DFT results

DFT-LDA run on Ba2AuCu (Amm2) finished: near-Fermi-level density of states (DOS, window half-width ≈ 0.2 eV) = 0.725 states/eV per atom, average Fermi velocity = 4.220 10⁵ m/s
AM05 run on ScRhCuSi₂ (100) surface (I4̄m2, #119), film 7.7 angstroms in thickness finished: near-Fermi-level density of states (DOS, window half-width ≈ 0.2 eV) = 0.576 states/eV per atom
HSE06 hybrid DFT run on Sc₃VRu₄ (110) surface (P4/mmm, #123), film 10.9 angstroms in thickness finished: near-Fermi-level density of states (DOS, window half-width ≈ 0.2 eV) = 0.362 states/eV per atom
r²SCAN+rVV10 run on Y₂IrNi (110) surface (Amm2, #38), film 8.4 angstroms in thickness finished: near-Fermi-level density of states (DOS, window half-width ≈ 0.2 eV) = 0.495 states/eV per atom
r²SCAN+SOC run on Rh₆Al₂B (111) surface (Fm3̄m, #225), film 9.0 angstroms in thickness (remark: doubtful) finished: near-Fermi-level density of states (DOS, window half-width ≈ 0.2 eV) = 0.645 states/eV per atom
r2SCAN meta-GGA run on Mg4Pt2Ga3 (C2/m), (110) surface, 8.1 Å film finished: near-Fermi-level density of states (DOS, window half-width ≈ 0.2 eV) = 0.449 states/eV per atom
DFT-LDA run on HfTiSi₄ (110) surface (F222, #22), film 8.4 angstroms in thickness finished: near-Fermi-level density of states (DOS, window half-width ≈ 0.2 eV) = 0.612 states/eV per atom
r2SCAN meta-GGA run on CaRhPtGa2 (P4/nmm), (100) surface, 8.5 Å film finished: near-Fermi-level density of states (DOS, window half-width ≈ 0.2 eV) = 0.390 states/eV per atom
HSE06 hybrid DFT run on TaV₂Ge₆ (001) surface (C222, #21), film 13.2 angstroms in thickness finished: near-Fermi-level density of states (DOS, window half-width ≈ 0.2 eV) = 0.270 states/eV per atom, spin polarization near the Fermi level = -24.61 %, highest spin moment of any atom = 2.250 μB
r²SCAN-L run on Mg₂IrZn₂ (100) surface (C2/c, #15), film 9.1 angstroms in thickness finished: near-Fermi-level density of states (DOS, window half-width ≈ 0.2 eV) = 0.419 states/eV per atom
GGA-PBEsol run on Sc₂TiRu₃Si₃ (010) surface (Amm2, #38), film 11.6 angstroms in thickness finished: near-Fermi-level density of states (DOS, window half-width ≈ 0.2 eV) = 0.634 states/eV per atom
r2SCAN meta-GGA run on LaYAgCu (F-43m), (110) surface, 7.6 Å film finished: near-Fermi-level density of states (DOS, window half-width ≈ 0.2 eV) = 0.975 states/eV per atom
HSE06 hybrid DFT run on MnCo₂Al (110) surface (Fm3̄m, #225), film 9.9 angstroms in thickness finished: near-Fermi-level density of states (DOS, window half-width ≈ 0.2 eV) = 0.225 states/eV per atom, spin polarization near the Fermi level = 28.21 %, highest spin moment of any atom = 3.888 μB
GGA-PBEsol run on MoCr₈, (101) thin film, approx. thickness: 8 Å, orientation: {310} (parent cubic basis), substitution: V for outermost Cr finished: near-Fermi-level density of states (DOS, window half-width ≈ 0.2 eV) = 0.899 states/eV per atom
r²SCAN+SOC run on LaRhBN (001) surface (P4/nmm, #129), film 7.5 angstroms in thickness finished: near-Fermi-level density of states (DOS, window half-width ≈ 0.2 eV) = 0.299 states/eV per atom
HSE06 hybrid DFT run on LaYInGa (110) surface (F4̄3m, #216), film 5.3 angstroms in thickness finished: near-Fermi-level density of states (DOS, window half-width ≈ 0.2 eV) = 0.821 states/eV per atom
GGA-PBEsol run on Zr₃RhCo₂Ga₃ (101̄0) surface (P6̄2m, #189), film 6.0 angstroms in thickness finished: near-Fermi-level density of states (DOS, window half-width ≈ 0.2 eV) = 1.158 states/eV per atom
GGA-PBEsol run on Nb₇Rh₆ (101̄1) surface (R3̄m, #166), film 8.9 angstroms in thickness finished: near-Fermi-level density of states (DOS, window half-width ≈ 0.2 eV) = 1.167 states/eV per atom
r²SCAN+SOC run on Y₂Rh₃Si (101̄0) surface (P6₃/mmc, #194), film 14.2 angstroms in thickness finished: near-Fermi-level density of states (DOS, window half-width ≈ 0.2 eV) = 0.557 states/eV per atom
r²SCAN+rVV10 run on V₃S₂ (I4/mmm, #139), freestanding sheet, 1-layer-thick film (remark: doubtful) finished: near-Fermi-level density of states (DOS, window half-width ≈ 0.2 eV) = 0.556 states/eV per atom
r2SCAN meta-GGA run on Sc₃Ru₂Co (110) surface (P4/mmm, #123), film 8.9 angstroms in thickness finished: near-Fermi-level density of states (DOS, window half-width ≈ 0.2 eV) = 0.916 states/eV per atom
DFT-LDA run on L21 TiCo₂Ge finished: near-Fermi-level density of states (DOS, window half-width ≈ 0.2 eV) = 0.845 states/eV per atom, average Fermi velocity = 1.885 10⁵ m/s, spin polarization near the Fermi level = -16.70 %, highest spin moment of any atom = 0.787 μB
DFT-LDA run on CuO2 (R-3m), sheet, 4 layers finished: near-Fermi-level density of states (DOS, window half-width ≈ 0.2 eV) = 1.067 states/eV per atom
r²SCAN+rVV10 run on MnPdNiGa (100) surface (I4̄m2, #119), film 5.7 angstroms in thickness finished: near-Fermi-level density of states (DOS, window half-width ≈ 0.2 eV) = 0.555 states/eV per atom, spin polarization near the Fermi level = -19.82 %, highest spin moment of any atom = 4.348 μB